Calculated properties

Al1 C2 Ta3 (P63/mmc, #194), uniaxially strained by +1.5% along [0001] / LAK / N(E) within ~0.4 eV of EF: 0.144 states/eV per atom
As2 In4 P1 Sb1 (P3m1, #156) / MACE-MPA-0+D3(BJ) (machine-learned potential) / formation enthalpy: -0.13 eV atom⁻¹